Simulation summary

amorphous In-Ga oxide (In:Ga = 1:2), O atom (bonded to 2 In and 1 Ga; 3.89 Å from the defect) at an O vacancy with two H 3.5 and 4.1 Å away (charge 0; as two H on metals; the missing O was bonded to 1 In and 2 Ga; the metals nearest to the vacant site are Ga at 2.0 Å, In at 2.0 Å, Ga at 2.3 Å, In at 3.0 Å and In at 3.5 Å)
functional: r2SCAN
remark: such values missed their lab check; a learned potential made the glass
quadrupole coupling C_Q of ¹⁷O: 5.72 MHz
field-gradient asymmetry η: 0.55

single niobium adatom at the B-type step edge, with its triangular microfacet, on ruthenium (0001)
functional: PBEsol
distance to the nearest Ru atom (at the step's foot): 2.45 Å
Bader charge (at the step's foot): 0.88 e
magnitude of its Hirshfeld spin moment (at the step's foot): 0.00 μB

4H-SiC, B–S defect pair (B<sub>C</sub>–S<sub>C</sub>), 4H polytype, charge +1, on the C site with 4 Si at 1.89 Å and the C site with 4 Si at 1.88 to 1.90 Å, atom: S with 4 Si at 2.17 to 2.20 Å, part of the defect
functional: HSE06 ΔSCF on r2SCAN geometries
remark: such values missed their lab check, which had only other elements
core-level S 2p binding-energy shift (relative to S on C's site at charge +2): -0.53 eV

SiHI<sub>2</sub> on nickel-terminated δ-Ni<sub>2</sub>Si(100) (axes b < a < c) with a pre-existing CO coverage of 5.7 per nm², 1.05 nm² surface supercell
functional: r2SCAN+rVV10//rev-vdW-DF2
remark: the same calculation in rev-vdW-DF2 missed its lab check on clean surfaces; the layer rearranges into a higher form than its reference, and a lower one may exist
formation energy (against HI(g), SiH4(g) and H2(g)): -3.42 eV

amorphous In-Ga-Zn-O (In:Ga:Zn = 2:3:1), O atom (bonded to 1 In, 2 Ga and 1 Zn; 2.77 Å from the defect) at an O vacancy holding one H (charge +1; as H on metal; the missing O was bonded to 1 In and 2 Ga; nearest metals Ga at 1.8 Å, In at 1.9 Å, Ga at 2.8 Å, Ga at 3.3 Å and Ga at 3.4 Å)
functional: r2SCAN
remark: not checked against measurements; a learned potential made the glass; without the cell's charged background, about 0.2 eV higher per unit of positive charge; with the core hole its sign may differ
initial-state O 1s binding-energy shift (relative to its element's mean in the defect-free film): 0.71 eV
initial-state O 1s binding-energy shift (relative to the same atom without the defect): 0.22 eV

gaseous TiCpCl3, name: trichloro(cyclopentadienyl)titanium
functional: binary-encounter-Bethe (BEB) theory on G0W0 levels//ωB97X-D3(BJ)
remark: not checked against measurements
electron-impact ionization rate coefficient (Maxwellian electrons, kT = 2 eV): 6e-16 m³/s
electron-impact ionization rate coefficient (Maxwellian electrons, kT = 3 eV): 5.2e-15 m³/s
electron-impact ionization rate coefficient (Maxwellian electrons, kT = 5 eV): 3.5e-14 m³/s
electron-impact ionization rate coefficient (Maxwellian electrons, kT = 10 eV): 1.8e-13 m³/s

gaseous SbH2(NHtBu), name: (tert-butylamido)dihydridoantimony
functional: ωB97M-V without VV10//ωB97X-D3(BJ)
remark: not checked against measurements
mean static electronic polarizability: 15.2 Å³

4H-SiC (P63mc) with a substitutional V concentration of 1.3×10²¹/cm³ (2.78% of C lattice sites), q = 0 dopants repeated periodically, hexagonal site bonded to 4 Si, r2SCAN lattice constants of the undoped host, Cₛ site symmetry, spin-orbit omitted
functional: HSE06 on r2SCAN geometries
remark: not checked against measurements; another form is close in energy, and other methods may prefer it
calculated mean energy of the second-lowest majority-spin V d level in the gap (above the valence band edge): 1.28 eV
calculated bottom of the second-lowest majority-spin V d level in the gap (above the valence band edge): 0.94 eV
calculated top of the second-lowest majority-spin V d level in the gap (above the valence band edge): 1.55 eV
filling of the second-lowest majority-spin V d level in the gap: 100 %
share on V of the second-lowest majority-spin V d level in the gap: 65 %

zinc-blende ZnS(110) with mixed molecular and dissociated H<sub>2</sub>S, one per top Zn, one third as SH and H, N atom (in C6H7N; bonded to 2 H and C, and to Zn of the surface; donating an H bond to S) of reacted aniline (bonded to the surface, from which H2S came loose), adsorbate coverage of 0.82 per nm²
functional: r2SCAN+rVV10
remark: the surface is metastable, as it has a lower form; other products may be lower
shortest bond length N-H: 1.02 Å
longest bond length N-H: 1.03 Å
bond length N-C: 1.44 Å
bond length N-Zn (to the surface): 2.08 Å
hydrogen-bond length from H to its acceptor (donated to S): 2.50 Å
height above the adsorbate-free surface's top heavy atom: -0.4 Å

near-interface Si vacancy in Si<sub>4</sub>O<sub>5</sub>N<sub>2</sub>/Si(001), 1.0 Å into the Si from interface 1, at a site bonded to 1 O + 3 Si, Fermi level at the VBM of Si, against Si
functional: r2SCAN
remark: one site in one model; not checked against measurements
formation energy (charge +1): 2.78 eV
formation energy (charge 0): 2.95 eV

ordered Hf<sub>0.5</sub>Zr<sub>0.5</sub>O<sub>2</sub> [Pc], Rh on the Hf site, N↑ − N↓ equivalent to 1 μB at q = -4 and 0 μB at q = -5, higher-lying local minimum at q = -4
functional: HISS
remark: it has rearranged away from the named sites; one charge is never the lowest (negative U); such values missed their lab check
relaxation energy (charge -4, from the geometry of charge -5): 1.22 eV
Huang Rhys factor (charge -4, from the geometry of charge -5): 39
effective phonon energy (charge -4, along the -4/-5 configuration coordinate): 26 meV
relaxation energy (charge -5, from the geometry of charge -4): 1.37 eV
Huang Rhys factor (charge -5, from the geometry of charge -4): 41
effective phonon energy (charge -5, along the -4/-5 configuration coordinate): 29 meV

H-terminated Si(100)-(2×1) (one H per dimer atom), band of the Si-H stretch of SiH bonded to three Si (the higher in wavenumber of 2 such; 2 modes per cell) at the reacting site after the step Si-H* + Mo(NtBu)2(NMe2)2 → Si-Mo(NtBu)2(NMe2)* + HNMe2, 1.2 nm² supercell
functional: rev-vdW-DF2
remark: the product may have lower forms
harmonic wavenumber (intensity-weighted mean): 2111 cm-1

aqueous conversion of [Ga(C8H4O4)(H2O)4]⁺ (octahedral, singlet, ligand bound by 2 carboxyl O) to [Ga(C8H5O4)(OH)(H2O)4]⁺ (octahedral, singlet, ligand bound by 1 carboxyl O, protonated at carboxyl O), balanced by liquid water; ligand, in any protonation state: phthalate
functional: ωB97M-V/SMD//B3LYP-D4 with 12 explicit outer waters and a learned potential's vibrations
remark: not checked against measurements; unsure by about 10 kJ/mol
standard Gibbs energy change at 25 °C: 4.0 kJ/mol

bare (010) surface of α-MoO<sub>3</sub>, ligand transfer O* + WOF4 → O-WOF3* + F*, which hands F to a top Mo atom (originally bonded to 6 O), surface unit cell of 1.29 nm²
functional: ωB97M-V//r2SCAN+rVV10
remark: not checked against measurements; a higher saddle may lie on the way; a lower path may exist; the slab may be too thin
activation barrier (from the adsorbed state): 1.25 eV
transition-state energy (relative to the separated reactants): 0.60 eV
reverse barrier: 0.20 eV
overall barrier (largest rise from any state to a later one): 1.25 eV

dissociation of [Bi(C<sub>2</sub>H<sub>3</sub>O<sub>2</sub>)(H<sub>2</sub>O)<sub>6</sub>]²⁺ into [Bi(C<sub>2</sub>H<sub>3</sub>O<sub>2</sub>)(OH)(H<sub>2</sub>O)<sub>4</sub>]⁺, H<sub>2</sub>O and H⁺ in water, ligand, in any protonation state: acetate
functional: r2SCAN-D4/SMD//B3LYP-D4 with no outer waters and a literature proton hydration energy
remark: the same calculation in ωB97M-V/SMD missed its lab check; the method's mean absolute error on like measurements is 4.0 log units
pKa at 25 °C: 0.6

amorphous In-Ga-Zn-O (In:Ga:Zn = 3:2:1), O atom (bonded to 3 In and 1 Ga; 2.78 Å from the defect) at an O vacancy holding two H (charge +2; as one H on metal and a hydroxyl; the missing O was bonded to 2 In and 2 Ga; nearest metals Ga at 1.7 Å, In at 2.3 Å, In at 2.4 Å, Ga at 2.6 Å and In at 3.5 Å)
functional: r2SCAN
remark: such values missed their lab check; a learned potential made the glass
quadrupole coupling C_Q of ¹⁷O: 1.36 MHz
field-gradient asymmetry η: 0.87

S/Ni(100) (ferromagnetic), most favorable site, 1.8 S atoms nm⁻²
functional: BEEF-vdW on rescaled rev-vdW-DF2 geometries
remark: the same calculation in rev-vdW-DF2 missed its lab check on pure metals
adsorption energy (S taken from gaseous H2S minus H2, negative if exothermic): -2.49 eV

post-reaction complex of the gas-phase protolysis Si(NH<sub>2</sub>)(OCH<sub>3</sub>)<sub>3</sub> + NH<sub>3</sub> → Si(NH<sub>2</sub>)<sub>2</sub>(OCH<sub>3</sub>)<sub>2</sub> + CH<sub>3</sub>OH, singlet spin state
functional: PBE0-D3(BJ)//ωB97X-D3(BJ)
remark: not checked against measurements
enthalpy at 298 K relative to the separated reactants: 11.5 kJ/mol

oxygen vacancy with added NH near the interface of monoclinic HfO<sub>2</sub>(001) on amorphous SiO<sub>2</sub>, within non-crystalline SiO<sub>2</sub>, 6.2 Å from interface no. 1
functional: HISS
remark: one site in one model; includes a wider rearrangement of the stack; not checked against measurements
passivation reaction energy (negative if exothermic) exchanging atoms with N2 molecules and H2 molecules (Fermi level at mid-gap of monoclinic HfO2): -0.41 eV
passivation reaction energy (negative if exothermic) from NH3, releasing H2 (Fermi level at mid-gap of monoclinic HfO2): 0.82 eV

quartz (SiO<sub>2</sub>) [P3<sub>2</sub>21], Al–Na defect pair (Al<sub>Si</sub>–Na<sub>i</sub>), charge -1, spin 1/2, about C1 symmetry, nucleus: O with 2 Si at 1.59 to 1.78 Å and 1 Na at 2.39 Å, 1.78 Å from the atom with the most spin
functional: DD-PBE0 on HSE06 geometries
remark: this charge is never the stable one
isotropic ¹⁷O hyperfine coupling a: -133 MHz
axial ¹⁷O hyperfine coupling b (A∥ = a + 2b): -18.2 MHz
quadrupole coupling eQVzz/h of ¹⁷O: -4.06 MHz
net spin on the atom (in its Voronoi cell): 0.134 electrons

B on Si's site near the interface of SiO2 on Si(001) (model 3), 3.5 Å into the Si from interface 1
functional: HISS
remark: one site in one model; the same calculation in HSE06 missed its lab check
transition level above valence band of Si (0/-1): 0.02 eV

AlN(0001) with three of every four top Al atoms bonded to NH<sub>2</sub> and the fourth to NH<sub>3</sub>, recoil ejection of NH3 from the surface, whole NH<sub>3</sub> group kicked along the outward surface normal, 1 N–Al bond to the surface, group's N atom 0.61 Å below the topmost atom, 1.00 nm² cell, 0 K
functional: r2SCAN
remark: not checked against measurements
frozen-atom removal energy (to take neutral NH3 far away with every atom frozen): 2.46 eV

exchange reaction BBr<sub>2</sub>CH<sub>2</sub>CH<sub>3</sub>(g) + Zn(C<sub>2</sub>H<sub>5</sub>)<sub>2</sub>(g) → BBr(CH<sub>2</sub>CH<sub>3</sub>)<sub>2</sub>(g) + Zn(C<sub>2</sub>H<sub>5</sub>)Br(g)
functional: ωB97X-D3(BJ)
activation entropy at 298 K and 1 bar (from separated reactants, singlet path): -197.9 J/(mol K)
zero-point contribution to the activation enthalpy (from separated reactants, singlet path): 4.1 kJ/mol

orthorhombic-phase Hf<sub>0.5</sub>Zr<sub>0.5</sub>O<sub>2</sub> with TiN(111) top and bottom electrodes and 5.6 O atoms added per nm², added Mg atom (bonded to 5 O at 2.01 to 2.20 Å; 3.0 Å into the orthorhombic Hf0.5Zr0.5O2 from the electrode's outer plane that the polarization points towards) at Mg on Hf's site (3.0 Å into the orthorhombic Hf0.5Zr0.5O2 from the electrode's outer plane that the polarization points towards) in a stack
functional: r2SCAN
remark: one small model of the interface; the oxide has a head-to-head domain wall
Bader charge of Mg (ground state): 1.77 e
gain of electrons on the atom with a core hole (in the bands within about 1 eV of the Fermi level): 0.08